First-principles data

Q: What does GGA-PBE give for B3N2P [Imm2] (+1.5% shear strain between [001] and [100])?
A: The average nearest-neighbour interatomic distance is 1.647 Å, the shortest B nearest-neighbour distance is 1.600 Å and the longest B bond length in the first coordination shell is 1.685 Å.

Q: What does GGA-PBE give for In7Ga [Cmmm] (+0.75% uniaxial strain along [100])?
A: The a-axis length is 6.519 Å, the cell length b is 9.753 Å, the unit-cell parameter c is 6.664 Å, the density is 6.846 g/cm3, the average nearest-neighbour interatomic distance is 3.260 Å and the shortest In nearest-neighbour distance is 3.260 Å.

Q: What does GGA-PBE give for ScAlN2 [C2/m]?
A: The ⟨dNN⟩ (Al site, 4-fold coordination) is 1.996 Å.

Q: What does DFT-LDA give for B2 ScAg (remark: without LO-TO splitting)?
A: The top zone-centre optical mode is 173 cm^-1.